Relaxed structures from a DFT study of HI adsorbed on Ir(111) precovered with 1.9 (Cp) per nm²

They can include metastable forms and reference structures, such as a clean host or a free molecule. Learned potentials proposed many of the starting structures, and made any amorphous part.

A slab (C15H16IIr150), relaxed in rev-vdW-DF2 with the first 100 atoms held:
182
Lattice="13.643 0 0 -6.8215 11.8152 0 0 0 30" pbc="T T F"
Ir 1.364 0.788 6
Ir 4.093 0.788 6
Ir 6.821 0.788 6
Ir 9.55 0.788 6
Ir 12.279 0.788 6
Ir 0 3.151 6
Ir 2.729 3.151 6
Ir 5.457 3.151 6
Ir 8.186 3.151 6
Ir 10.914 3.151 6
Ir -1.364 5.514 6
Ir 1.364 5.514 6
Ir 4.093 5.514 6
Ir 6.822 5.514 6
Ir 9.55 5.514 6
Ir -2.729 7.877 6
Ir 0 7.877 6
Ir 2.729 7.877 6
Ir 5.457 7.877 6
Ir 8.186 7.877 6
Ir -4.093 10.24 6
Ir -1.364 10.24 6
Ir 1.364 10.24 6
Ir 4.093 10.24 6
Ir 6.822 10.24 6
Ir 0 0 8.228
Ir 2.729 0 8.228
Ir 5.457 0 8.228
Ir 8.186 0 8.228
Ir 10.914 0 8.228
Ir -1.364 2.363 8.228
Ir 1.364 2.363 8.228
Ir 4.093 2.363 8.228
Ir 6.822 2.363 8.228
Ir 9.55 2.363 8.228
Ir -2.729 4.726 8.228
Ir 0 4.726 8.228
Ir 2.729 4.726 8.228
Ir 5.457 4.726 8.228
Ir 8.186 4.726 8.228
Ir -4.093 7.089 8.228
Ir -1.364 7.089 8.228
Ir 1.364 7.089 8.228
Ir 4.093 7.089 8.228
Ir 6.821 7.089 8.228
Ir -5.457 9.452 8.228
Ir -2.729 9.452 8.228
Ir 0 9.452 8.228
Ir 2.729 9.452 8.228
Ir 5.457 9.452 8.228
Ir 0 1.575 10.456
Ir 2.729 1.575 10.456
Ir 5.457 1.575 10.456
Ir 8.186 1.575 10.456
Ir 10.914 1.575 10.456
Ir -1.364 3.938 10.456
Ir 1.364 3.938 10.456
Ir 4.093 3.938 10.456
Ir 6.822 3.938 10.456
Ir 9.55 3.938 10.456
Ir -2.729 6.301 10.456
Ir 0 6.301 10.456
Ir 2.729 6.301 10.456
Ir 5.457 6.301 10.456
Ir 8.186 6.301 10.456
Ir -4.093 8.665 10.456
Ir -1.364 8.665 10.456
Ir 1.364 8.665 10.456
Ir 4.093 8.665 10.456
Ir 6.821 8.665 10.456
Ir -5.457 11.027 10.456
Ir -2.729 11.027 10.456
Ir 0 11.027 10.456
Ir 2.729 11.027 10.456
Ir 5.457 11.027 10.456
Ir 1.364 0.788 12.684
Ir 4.093 0.788 12.684
Ir 6.821 0.788 12.684
Ir 9.55 0.788 12.684
Ir 12.279 0.788 12.684
Ir 0 3.151 12.684
Ir 2.729 3.151 12.684
Ir 5.457 3.151 12.684
Ir 8.186 3.151 12.684
Ir 10.914 3.151 12.684
Ir -1.364 5.514 12.684
Ir 1.364 5.514 12.684
Ir 4.093 5.514 12.684
Ir 6.822 5.514 12.684
Ir 9.55 5.514 12.684
Ir -2.729 7.877 12.684
Ir 0 7.877 12.684
Ir 2.729 7.877 12.684
Ir 5.457 7.877 12.684
Ir 8.186 7.877 12.684
Ir -4.093 10.24 12.684
Ir -1.364 10.24 12.684
Ir 1.364 10.24 12.684
Ir 4.093 10.24 12.684
Ir 6.822 10.24 12.684
Ir 2.733 0.002 14.911
Ir -1.359 2.378 14.913
Ir 1.379 2.36 14.908
Ir 4.083 2.351 14.9
Ir 6.821 2.356 14.884
Ir 9.56 2.367 14.895
Ir -2.722 4.728 14.914
Ir -0.016 4.719 14.908
Ir 2.73 4.726 14.891
Ir 5.464 4.727 14.904
Ir 8.196 4.727 14.896
Ir -4.075 7.088 14.912
Ir -1.374 7.08 14.908
Ir 1.365 7.098 14.9
Ir 4.109 7.102 14.937
Ir 6.82 7.091 14.901
Ir 5.444 9.447 14.904
Ir -5.454 9.461 14.9
Ir -2.721 9.467 14.911
Ir 0.006 9.453 14.899
Ir 2.733 9.455 14.909
Ir -6.817 11.813 14.903
Ir -1.378 11.806 14.91
Ir 1.384 11.81 14.916
Ir 4.082 11.81 14.908
Ir 5.489 1.6 17.043
Ir 8.182 6.32 17.041
Ir 5.479 11.041 17.046
Ir -0.014 1.583 17.05
Ir 8.174 1.595 17.069
Ir 10.919 1.567 17.053
Ir 1.384 3.949 17.067
Ir 4.08 3.945 17.068
Ir 6.83 3.913 17.081
Ir 9.524 3.926 17.144
Ir 0.028 6.314 17.051
Ir 2.717 6.261 17.054
Ir 5.467 6.3 17.142
Ir -4.098 8.652 17.055
Ir -1.355 8.675 17.066
Ir 1.337 8.658 17.141
Ir 6.833 8.667 17.063
Ir -0.013 11.039 17.05
Ir -5.484 11.014 17.155
Ir 2.722 1.603 17.272
Ir -1.346 3.921 17.28
Ir -2.734 6.33 17.273
Ir 4.1 8.658 17.27
Ir -2.711 11.012 17.278
Ir 2.717 11.063 17.275
C 10.024 4.221 19.195
C 1.821 8.974 19.189
C -4.967 11.317 19.198
C 2.05 0.983 19.275
C 3.455 1.286 19.314
C 11.403 3.648 19.278
C -1.272 4.711 19.317
C 10.221 5.702 19.273
C -2.015 6.003 19.313
C 3.189 8.382 19.264
C 4.174 9.43 19.314
C 2.038 10.453 19.271
C -3.586 10.745 19.278
C 3.448 10.731 19.316
C -2.622 11.811 19.316
H 1.278 1.641 19.676
H 3.878 2.193 19.748
H 11.583 2.649 19.679
H 9.448 6.36 19.673
H 3.342 7.375 19.653
H -3.405 9.748 19.683
H 1.278 11.123 19.676
H 9.249 3.777 19.831
H -0.278 4.625 19.758
I 5.901 5.643 19.789
H -1.592 6.906 19.755
H 1.045 8.537 19.831
H 5.165 9.328 19.758
H -5.735 10.874 19.845
H 3.884 11.628 19.757
H -1.627 11.727 19.755
H 5.53 6.939 20.82

A slab (C15H16IIr150), relaxed in rev-vdW-DF2 with the first 100 atoms held:
182
Lattice="13.643 0 0 -6.8215 11.8152 0 0 0 30" pbc="T T F"
Ir 1.364 0.788 6
Ir 4.093 0.788 6
Ir 6.821 0.788 6
Ir 9.55 0.788 6
Ir 12.279 0.788 6
Ir 0 3.151 6
Ir 2.729 3.151 6
Ir 5.457 3.151 6
Ir 8.186 3.151 6
Ir 10.914 3.151 6
Ir -1.364 5.514 6
Ir 1.364 5.514 6
Ir 4.093 5.514 6
Ir 6.822 5.514 6
Ir 9.55 5.514 6
Ir -2.729 7.877 6
Ir 0 7.877 6
Ir 2.729 7.877 6
Ir 5.457 7.877 6
Ir 8.186 7.877 6
Ir -4.093 10.24 6
Ir -1.364 10.24 6
Ir 1.364 10.24 6
Ir 4.093 10.24 6
Ir 6.822 10.24 6
Ir 0 0 8.228
Ir 2.729 0 8.228
Ir 5.457 0 8.228
Ir 8.186 0 8.228
Ir 10.914 0 8.228
Ir -1.364 2.363 8.228
Ir 1.364 2.363 8.228
Ir 4.093 2.363 8.228
Ir 6.822 2.363 8.228
Ir 9.55 2.363 8.228
Ir -2.729 4.726 8.228
Ir 0 4.726 8.228
Ir 2.729 4.726 8.228
Ir 5.457 4.726 8.228
Ir 8.186 4.726 8.228
Ir -4.093 7.089 8.228
Ir -1.364 7.089 8.228
Ir 1.364 7.089 8.228
Ir 4.093 7.089 8.228
Ir 6.821 7.089 8.228
Ir -5.457 9.452 8.228
Ir -2.729 9.452 8.228
Ir 0 9.452 8.228
Ir 2.729 9.452 8.228
Ir 5.457 9.452 8.228
Ir 0 1.575 10.456
Ir 2.729 1.575 10.456
Ir 5.457 1.575 10.456
Ir 8.186 1.575 10.456
Ir 10.914 1.575 10.456
Ir -1.364 3.938 10.456
Ir 1.364 3.938 10.456
Ir 4.093 3.938 10.456
Ir 6.822 3.938 10.456
Ir 9.55 3.938 10.456
Ir -2.729 6.301 10.456
Ir 0 6.301 10.456
Ir 2.729 6.301 10.456
Ir 5.457 6.301 10.456
Ir 8.186 6.301 10.456
Ir -4.093 8.665 10.456
Ir -1.364 8.665 10.456
Ir 1.364 8.665 10.456
Ir 4.093 8.665 10.456
Ir 6.821 8.665 10.456
Ir -5.457 11.027 10.456
Ir -2.729 11.027 10.456
Ir 0 11.027 10.456
Ir 2.729 11.027 10.456
Ir 5.457 11.027 10.456
Ir 1.364 0.788 12.684
Ir 4.093 0.788 12.684
Ir 6.821 0.788 12.684
Ir 9.55 0.788 12.684
Ir 12.279 0.788 12.684
Ir 0 3.151 12.684
Ir 2.729 3.151 12.684
Ir 5.457 3.151 12.684
Ir 8.186 3.151 12.684
Ir 10.914 3.151 12.684
Ir -1.364 5.514 12.684
Ir 1.364 5.514 12.684
Ir 4.093 5.514 12.684
Ir 6.822 5.514 12.684
Ir 9.55 5.514 12.684
Ir -2.729 7.877 12.684
Ir 0 7.877 12.684
Ir 2.729 7.877 12.684
Ir 5.457 7.877 12.684
Ir 8.186 7.877 12.684
Ir -4.093 10.24 12.684
Ir -1.364 10.24 12.684
Ir 1.364 10.24 12.684
Ir 4.093 10.24 12.684
Ir 6.822 10.24 12.684
Ir -0.001 0 14.915
Ir 8.186 -0.001 14.914
Ir -1.351 2.352 14.917
Ir 1.35 2.351 14.904
Ir 4.091 2.364 14.906
Ir 6.838 2.353 14.905
Ir 9.538 2.351 14.914
Ir 0.008 4.722 14.885
Ir 2.732 4.744 14.903
Ir 5.456 4.745 14.904
Ir 8.184 4.722 14.888
Ir 10.914 4.721 14.891
Ir -1.361 7.091 14.891
Ir 1.381 7.083 14.916
Ir 4.092 7.09 14.915
Ir 6.804 7.083 14.915
Ir 9.546 7.091 14.891
Ir -5.46 9.47 14.916
Ir -2.726 9.458 14.885
Ir 0.004 9.468 14.915
Ir 2.736 9.456 14.921
Ir 5.452 9.455 14.92
Ir -4.111 11.807 14.904
Ir -1.347 11.806 14.905
Ir 4.093 11.806 14.921
Ir 2.758 1.593 17.047
Ir 5.427 1.593 17.044
Ir 10.915 1.617 17.041
Ir 4.093 3.903 17.047
Ir 1.329 8.643 17.041
Ir 6.86 8.643 17.043
Ir 6.836 3.949 17.061
Ir -1.364 3.966 17.072
Ir 1.343 3.951 17.067
Ir 9.557 3.963 17.079
Ir -2.726 6.305 17.087
Ir -0.025 6.289 17.073
Ir 8.207 6.295 17.074
Ir -1.388 8.648 17.076
Ir -4.072 8.652 17.071
Ir 4.092 8.668 17.139
Ir -2.731 11.004 17.061
Ir 2.731 11.026 17.138
Ir 5.454 11.027 17.138
Ir -0.009 1.613 17.275
Ir 8.189 1.612 17.271
Ir 2.69 6.291 17.273
Ir 5.488 6.288 17.275
Ir -5.43 11.006 17.278
Ir -0.031 11.003 17.273
C 4.092 8.087 19.191
C 2.226 11.318 19.189
C 5.954 11.317 19.191
C 8.849 0.985 19.271
C 12.971 0.985 19.273
C 0.734 1.286 19.311
C 7.442 1.284 19.307
C 3.343 5.81 19.31
C 4.832 5.807 19.311
C 2.904 7.179 19.273
C 5.276 7.174 19.274
C 0.845 10.744 19.271
C 7.335 10.745 19.275
C -5.343 11.811 19.313
C -0.122 11.808 19.308
H 12.206 1.645 19.685
H 9.608 1.65 19.685
H 1.95 7.512 19.684
H 6.232 7.499 19.688
H 0.658 9.751 19.683
H 7.524 9.752 19.687
H 1.154 2.19 19.752
H 7.026 2.19 19.75
H 2.768 4.994 19.751
H 5.407 4.993 19.753
H 4.093 8.966 19.848
H 2.988 10.88 19.845
H 5.192 10.878 19.847
H -4.351 11.724 19.755
H -1.114 11.719 19.75
I 8.717 5.024 20.319
H 8.673 4.997 21.985

A slab (C15H16IIr150), relaxed in rev-vdW-DF2 with the first 100 atoms held:
182
Lattice="13.643 0 0 -6.8215 11.8152 0 0 0 30" pbc="T T F"
Ir 1.364 0.788 6
Ir 4.093 0.788 6
Ir 6.821 0.788 6
Ir 9.55 0.788 6
Ir 12.279 0.788 6
Ir 0 3.151 6
Ir 2.729 3.151 6
Ir 5.457 3.151 6
Ir 8.186 3.151 6
Ir 10.914 3.151 6
Ir -1.364 5.514 6
Ir 1.364 5.514 6
Ir 4.093 5.514 6
Ir 6.822 5.514 6
Ir 9.55 5.514 6
Ir -2.729 7.877 6
Ir 0 7.877 6
Ir 2.729 7.877 6
Ir 5.457 7.877 6
Ir 8.186 7.877 6
Ir -4.093 10.24 6
Ir -1.364 10.24 6
Ir 1.364 10.24 6
Ir 4.093 10.24 6
Ir 6.822 10.24 6
Ir 0 0 8.228
Ir 2.729 0 8.228
Ir 5.457 0 8.228
Ir 8.186 0 8.228
Ir 10.914 0 8.228
Ir -1.364 2.363 8.228
Ir 1.364 2.363 8.228
Ir 4.093 2.363 8.228
Ir 6.822 2.363 8.228
Ir 9.55 2.363 8.228
Ir -2.729 4.726 8.228
Ir 0 4.726 8.228
Ir 2.729 4.726 8.228
Ir 5.457 4.726 8.228
Ir 8.186 4.726 8.228
Ir -4.093 7.089 8.228
Ir -1.364 7.089 8.228
Ir 1.364 7.089 8.228
Ir 4.093 7.089 8.228
Ir 6.821 7.089 8.228
Ir -5.457 9.452 8.228
Ir -2.729 9.452 8.228
Ir 0 9.452 8.228
Ir 2.729 9.452 8.228
Ir 5.457 9.452 8.228
Ir 0 1.575 10.456
Ir 2.729 1.575 10.456
Ir 5.457 1.575 10.456
Ir 8.186 1.575 10.456
Ir 10.914 1.575 10.456
Ir -1.364 3.938 10.456
Ir 1.364 3.938 10.456
Ir 4.093 3.938 10.456
Ir 6.822 3.938 10.456
Ir 9.55 3.938 10.456
Ir -2.729 6.301 10.456
Ir 0 6.301 10.456
Ir 2.729 6.301 10.456
Ir 5.457 6.301 10.456
Ir 8.186 6.301 10.456
Ir -4.093 8.665 10.456
Ir -1.364 8.665 10.456
Ir 1.364 8.665 10.456
Ir 4.093 8.665 10.456
Ir 6.821 8.665 10.456
Ir -5.457 11.027 10.456
Ir -2.729 11.027 10.456
Ir 0 11.027 10.456
Ir 2.729 11.027 10.456
Ir 5.457 11.027 10.456
Ir 1.364 0.788 12.684
Ir 4.093 0.788 12.684
Ir 6.821 0.788 12.684
Ir 9.55 0.788 12.684
Ir 12.279 0.788 12.684
Ir 0 3.151 12.684
Ir 2.729 3.151 12.684
Ir 5.457 3.151 12.684
Ir 8.186 3.151 12.684
Ir 10.914 3.151 12.684
Ir -1.364 5.514 12.684
Ir 1.364 5.514 12.684
Ir 4.093 5.514 12.684
Ir 6.822 5.514 12.684
Ir 9.55 5.514 12.684
Ir -2.729 7.877 12.684
Ir 0 7.877 12.684
Ir 2.729 7.877 12.684
Ir 5.457 7.877 12.684
Ir 8.186 7.877 12.684
Ir -4.093 10.24 12.684
Ir -1.364 10.24 12.684
Ir 1.364 10.24 12.684
Ir 4.093 10.24 12.684
Ir 6.822 10.24 12.684
Ir 0.003 0.01 14.903
Ir 2.736 0.014 14.914
Ir 5.462 0 14.901
Ir 8.19 0.004 14.912
Ir -1.36 2.361 14.905
Ir 1.37 2.365 14.913
Ir 4.081 2.354 14.91
Ir 6.841 2.358 14.918
Ir 9.54 2.358 14.909
Ir -2.723 4.741 14.915
Ir 0.014 4.723 14.909
Ir 2.717 4.714 14.903
Ir 5.458 4.722 14.894
Ir 8.195 4.729 14.896
Ir -4.086 7.091 14.914
Ir -1.381 7.082 14.91
Ir 1.362 7.089 14.892
Ir 4.095 7.088 14.897
Ir 6.835 7.088 14.897
Ir -2.739 9.443 14.909
Ir -5.44 9.452 14.915
Ir -0.001 9.46 14.904
Ir 2.733 9.471 14.908
Ir 5.46 9.456 14.89
Ir 4.081 11.812 14.903
Ir 10.937 1.587 17.046
Ir 4.125 3.964 17.045
Ir 5.446 1.585 17.052
Ir -1.377 3.945 17.052
Ir 9.552 3.927 17.055
Ir 6.811 3.954 17.073
Ir 0.021 6.313 17.067
Ir 2.729 6.322 17.075
Ir 5.452 6.298 17.08
Ir 8.157 6.287 17.141
Ir 1.366 8.628 17.053
Ir -1.338 8.675 17.054
Ir 4.109 8.658 17.079
Ir 6.792 8.682 17.051
Ir -5.463 11.013 17.056
Ir -2.718 11.036 17.069
Ir -0.022 11.014 17.146
Ir 5.464 11.013 17.067
Ir -0.027 1.56 17.155
Ir 2.748 1.558 17.277
Ir 8.177 1.601 17.277
Ir 1.361 3.969 17.269
Ir -2.713 6.285 17.28
Ir -4.104 8.69 17.27
Ir 2.748 11.001 17.266
C 0.492 1.864 19.198
C 8.65 6.574 19.193
C 0.488 11.302 19.194
C 7.516 0.968 19.277
C 1.873 1.294 19.278
C 8.924 1.257 19.315
C 2.837 2.36 19.316
C 0.688 3.346 19.274
C 2.092 3.651 19.314
C 10.032 6.008 19.278
C -2.649 7.076 19.32
C 8.839 8.055 19.271
C -3.4 8.364 19.316
C 1.863 10.719 19.27
C 2.836 11.775 19.312
H 2.056 0.297 19.684
H 6.752 1.631 19.685
H -0.084 4.005 19.675
H 2.515 4.558 19.747
H 10.217 5.01 19.68
H 8.057 8.707 19.665
H 2.043 9.716 19.662
H 3.83 11.674 19.75
H -0.275 1.421 19.845
H 9.353 2.157 19.757
H 3.832 2.278 19.755
H 7.871 6.128 19.824
H -1.656 6.994 19.762
H -2.984 9.269 19.76
H -0.284 10.862 19.838
I 4.432 7.281 20.289
H 4.459 7.318 21.958

A slab (C15H16IIr150), relaxed in rev-vdW-DF2 with the first 100 atoms held:
182
Lattice="13.643 0 0 -6.8215 11.8152 0 0 0 30" pbc="T T F"
Ir 1.364 0.788 6
Ir 4.093 0.788 6
Ir 6.821 0.788 6
Ir 9.55 0.788 6
Ir 12.279 0.788 6
Ir 0 3.151 6
Ir 2.729 3.151 6
Ir 5.457 3.151 6
Ir 8.186 3.151 6
Ir 10.914 3.151 6
Ir -1.364 5.514 6
Ir 1.364 5.514 6
Ir 4.093 5.514 6
Ir 6.822 5.514 6
Ir 9.55 5.514 6
Ir -2.729 7.877 6
Ir 0 7.877 6
Ir 2.729 7.877 6
Ir 5.457 7.877 6
Ir 8.186 7.877 6
Ir -4.093 10.24 6
Ir -1.364 10.24 6
Ir 1.364 10.24 6
Ir 4.093 10.24 6
Ir 6.822 10.24 6
Ir 0 0 8.228
Ir 2.729 0 8.228
Ir 5.457 0 8.228
Ir 8.186 0 8.228
Ir 10.914 0 8.228
Ir -1.364 2.363 8.228
Ir 1.364 2.363 8.228
Ir 4.093 2.363 8.228
Ir 6.822 2.363 8.228
Ir 9.55 2.363 8.228
Ir -2.729 4.726 8.228
Ir 0 4.726 8.228
Ir 2.729 4.726 8.228
Ir 5.457 4.726 8.228
Ir 8.186 4.726 8.228
Ir -4.093 7.089 8.228
Ir -1.364 7.089 8.228
Ir 1.364 7.089 8.228
Ir 4.093 7.089 8.228
Ir 6.821 7.089 8.228
Ir -5.457 9.452 8.228
Ir -2.729 9.452 8.228
Ir 0 9.452 8.228
Ir 2.729 9.452 8.228
Ir 5.457 9.452 8.228
Ir 0 1.575 10.456
Ir 2.729 1.575 10.456
Ir 5.457 1.575 10.456
Ir 8.186 1.575 10.456
Ir 10.914 1.575 10.456
Ir -1.364 3.938 10.456
Ir 1.364 3.938 10.456
Ir 4.093 3.938 10.456
Ir 6.822 3.938 10.456
Ir 9.55 3.938 10.456
Ir -2.729 6.301 10.456
Ir 0 6.301 10.456
Ir 2.729 6.301 10.456
Ir 5.457 6.301 10.456
Ir 8.186 6.301 10.456
Ir -4.093 8.665 10.456
Ir -1.364 8.665 10.456
Ir 1.364 8.665 10.456
Ir 4.093 8.665 10.456
Ir 6.821 8.665 10.456
Ir -5.457 11.027 10.456
Ir -2.729 11.027 10.456
Ir 0 11.027 10.456
Ir 2.729 11.027 10.456
Ir 5.457 11.027 10.456
Ir 1.364 0.788 12.684
Ir 4.093 0.788 12.684
Ir 6.821 0.788 12.684
Ir 9.55 0.788 12.684
Ir 12.279 0.788 12.684
Ir 0 3.151 12.684
Ir 2.729 3.151 12.684
Ir 5.457 3.151 12.684
Ir 8.186 3.151 12.684
Ir 10.914 3.151 12.684
Ir -1.364 5.514 12.684
Ir 1.364 5.514 12.684
Ir 4.093 5.514 12.684
Ir 6.822 5.514 12.684
Ir 9.55 5.514 12.684
Ir -2.729 7.877 12.684
Ir 0 7.877 12.684
Ir 2.729 7.877 12.684
Ir 5.457 7.877 12.684
Ir 8.186 7.877 12.684
Ir -4.093 10.24 12.684
Ir -1.364 10.24 12.684
Ir 1.364 10.24 12.684
Ir 4.093 10.24 12.684
Ir 6.822 10.24 12.684
Ir -1.362 2.367 14.916
Ir 1.354 2.355 14.897
Ir 4.089 2.357 14.89
Ir 6.828 2.357 14.879
Ir 9.553 2.377 14.912
Ir -2.73 4.728 14.913
Ir -0.013 4.722 14.902
Ir 2.724 4.724 14.89
Ir 5.457 4.732 14.902
Ir 8.204 4.717 14.904
Ir -4.073 7.081 14.905
Ir -1.375 7.093 14.932
Ir 1.361 7.107 14.912
Ir 4.097 7.089 14.903
Ir 6.819 7.088 14.912
Ir -2.72 9.447 14.899
Ir 2.712 9.447 14.902
Ir -5.455 9.466 14.905
Ir 0.003 9.452 14.913
Ir 5.458 9.472 14.903
Ir -4.105 11.8 14.918
Ir -1.346 11.808 14.917
Ir 1.356 11.806 14.903
Ir 4.102 11.806 14.918
Ir 6.821 11.812 14.912
Ir 10.881 1.557 17.038
Ir 0.036 6.277 17.041
Ir 8.17 6.318 17.038
Ir 6.824 8.639 17.046
Ir 2.739 11.033 17.045
Ir 0.014 1.593 17.137
Ir 2.76 1.6 17.054
Ir 5.457 1.603 17.072
Ir 8.158 1.591 17.069
Ir -1.345 3.933 17.144
Ir 1.379 3.94 17.074
Ir 4.08 3.925 17.089
Ir 6.811 3.913 17.059
Ir 2.722 6.284 17.064
Ir 5.461 6.304 17.146
Ir -4.085 8.672 17.06
Ir -1.381 8.678 17.145
Ir 4.09 8.657 17.057
Ir -2.74 11.039 17.053
Ir 9.516 3.913 17.278
Ir -2.733 6.319 17.277
Ir 1.387 8.644 17.281
Ir -5.423 11.025 17.279
Ir 5.429 11.02 17.275
Ir -0.012 11.068 17.279
C 0.01 1.017 19.189
C -1.873 4.204 19.191
C -0.865 8.967 19.196
C 1.192 0.105 19.273
C 12.464 0.111 19.27
C 10.389 3.633 19.272
C 9.423 4.699 19.314
C -2.068 5.684 19.269
C 10.169 5.99 19.313
C 0.518 8.393 19.276
C 1.483 9.46 19.313
C -0.667 10.448 19.277
C -6.073 10.553 19.314
C 6.08 10.555 19.31
C 0.738 10.75 19.314
H 2.147 0.448 19.676
H 11.512 0.449 19.681
H 10.2 2.639 19.68
H -1.296 6.328 19.688
H 0.715 7.402 19.691
H -1.438 11.106 19.682
H 1.159 11.658 19.748
H 0.02 1.904 19.834
H -1.104 3.769 19.841
H 8.43 4.611 19.756
I 5.219 5.947 19.816
H -3.895 6.893 19.758
H 2.476 9.371 19.756
H -5.503 9.734 19.755
H 5.506 9.743 19.759
H -1.635 8.537 19.85
H 6.1 7.158 20.568

A slab (C15H15Ir150), relaxed in rev-vdW-DF2 with the first 100 atoms held:
180
Lattice="13.643 0 0 -6.8215 11.8152 0 0 0 30" pbc="T T F"
Ir 1.364 0.788 6
Ir 4.093 0.788 6
Ir 6.821 0.788 6
Ir 9.55 0.788 6
Ir 12.279 0.788 6
Ir 0 3.151 6
Ir 2.729 3.151 6
Ir 5.457 3.151 6
Ir 8.186 3.151 6
Ir 10.914 3.151 6
Ir -1.364 5.514 6
Ir 1.364 5.514 6
Ir 4.093 5.514 6
Ir 6.822 5.514 6
Ir 9.55 5.514 6
Ir -2.729 7.877 6
Ir 0 7.877 6
Ir 2.729 7.877 6
Ir 5.457 7.877 6
Ir 8.186 7.877 6
Ir -4.093 10.24 6
Ir -1.364 10.24 6
Ir 1.364 10.24 6
Ir 4.093 10.24 6
Ir 6.822 10.24 6
Ir 0 0 8.228
Ir 2.729 0 8.228
Ir 5.457 0 8.228
Ir 8.186 0 8.228
Ir 10.914 0 8.228
Ir -1.364 2.363 8.228
Ir 1.364 2.363 8.228
Ir 4.093 2.363 8.228
Ir 6.822 2.363 8.228
Ir 9.55 2.363 8.228
Ir -2.729 4.726 8.228
Ir 0 4.726 8.228
Ir 2.729 4.726 8.228
Ir 5.457 4.726 8.228
Ir 8.186 4.726 8.228
Ir -4.093 7.089 8.228
Ir -1.364 7.089 8.228
Ir 1.364 7.089 8.228
Ir 4.093 7.089 8.228
Ir 6.821 7.089 8.228
Ir -5.457 9.452 8.228
Ir -2.729 9.452 8.228
Ir 0 9.452 8.228
Ir 2.729 9.452 8.228
Ir 5.457 9.452 8.228
Ir 0 1.575 10.456
Ir 2.729 1.575 10.456
Ir 5.457 1.575 10.456
Ir 8.186 1.575 10.456
Ir 10.914 1.575 10.456
Ir -1.364 3.938 10.456
Ir 1.364 3.938 10.456
Ir 4.093 3.938 10.456
Ir 6.822 3.938 10.456
Ir 9.55 3.938 10.456
Ir -2.729 6.301 10.456
Ir 0 6.301 10.456
Ir 2.729 6.301 10.456
Ir 5.457 6.301 10.456
Ir 8.186 6.301 10.456
Ir -4.093 8.665 10.456
Ir -1.364 8.665 10.456
Ir 1.364 8.665 10.456
Ir 4.093 8.665 10.456
Ir 6.821 8.665 10.456
Ir -5.457 11.027 10.456
Ir -2.729 11.027 10.456
Ir 0 11.027 10.456
Ir 2.729 11.027 10.456
Ir 5.457 11.027 10.456
Ir 1.364 0.788 12.684
Ir 4.093 0.788 12.684
Ir 6.821 0.788 12.684
Ir 9.55 0.788 12.684
Ir 12.279 0.788 12.684
Ir 0 3.151 12.684
Ir 2.729 3.151 12.684
Ir 5.457 3.151 12.684
Ir 8.186 3.151 12.684
Ir 10.914 3.151 12.684
Ir -1.364 5.514 12.684
Ir 1.364 5.514 12.684
Ir 4.093 5.514 12.684
Ir 6.822 5.514 12.684
Ir 9.55 5.514 12.684
Ir -2.729 7.877 12.684
Ir 0 7.877 12.684
Ir 2.729 7.877 12.684
Ir 5.457 7.877 12.684
Ir 8.186 7.877 12.684
Ir -4.093 10.24 12.684
Ir -1.364 10.24 12.684
Ir 1.364 10.24 12.684
Ir 4.093 10.24 12.684
Ir 6.822 10.24 12.684
Ir -0.001 0 14.915
Ir 8.186 0 14.914
Ir -1.351 2.352 14.917
Ir 1.35 2.351 14.903
Ir 4.091 2.364 14.906
Ir 6.838 2.352 14.905
Ir 9.539 2.352 14.916
Ir 0.007 4.722 14.885
Ir 2.732 4.744 14.903
Ir 5.455 4.746 14.904
Ir 8.182 4.721 14.885
Ir 10.915 4.721 14.891
Ir -1.36 7.091 14.891
Ir 1.38 7.083 14.917
Ir 4.092 7.09 14.915
Ir 6.804 7.082 14.917
Ir 9.547 7.091 14.891
Ir -5.46 9.47 14.916
Ir -2.726 9.457 14.885
Ir 0.004 9.468 14.916
Ir 2.736 9.457 14.921
Ir 5.452 9.455 14.92
Ir -4.111 11.807 14.904
Ir -1.346 11.806 14.905
Ir 4.093 11.807 14.921
Ir 2.759 1.593 17.047
Ir 5.427 1.593 17.044
Ir 10.915 1.616 17.041
Ir 4.093 3.903 17.047
Ir 1.328 8.643 17.041
Ir 6.859 8.643 17.043
Ir -1.366 3.967 17.073
Ir 1.342 3.95 17.066
Ir 6.841 3.952 17.061
Ir 9.553 3.968 17.076
Ir -2.731 6.303 17.09
Ir -0.025 6.288 17.073
Ir 8.208 6.29 17.072
Ir -1.388 8.647 17.076
Ir -4.072 8.651 17.071
Ir 4.09 8.668 17.139
Ir -2.73 11.004 17.06
Ir 2.731 11.026 17.138
Ir 5.454 11.026 17.139
Ir -0.009 1.613 17.275
Ir 8.191 1.615 17.274
Ir 2.691 6.289 17.274
Ir 5.49 6.29 17.278
Ir -5.429 11.005 17.277
Ir -0.032 11.004 17.274
C 4.081 8.087 19.191
C 2.225 11.317 19.188
C 5.959 11.315 19.191
C 1.482 -0.001 19.311
C 6.7 -0.001 19.308
C 8.852 0.984 19.271
C 12.973 0.983 19.273
C 0.735 1.287 19.31
C 7.447 1.289 19.307
C 3.349 5.804 19.31
C 4.838 5.812 19.311
C 2.9 7.17 19.273
C 5.271 7.183 19.274
C 0.843 10.747 19.271
C 7.342 10.746 19.274
H 9.619 1.643 19.683
H 12.207 1.642 19.684
H 7.028 2.193 19.75
H 2.78 4.984 19.749
H 1.944 7.496 19.686
H 6.223 7.522 19.685
H 0.653 9.755 19.685
H 7.534 9.754 19.686
H -1.114 11.728 19.75
H 1.155 2.192 19.751
H 5.414 4.999 19.754
H 4.076 8.966 19.848
H 2.986 10.878 19.846
H 5.198 10.873 19.848
H -4.346 11.73 19.752
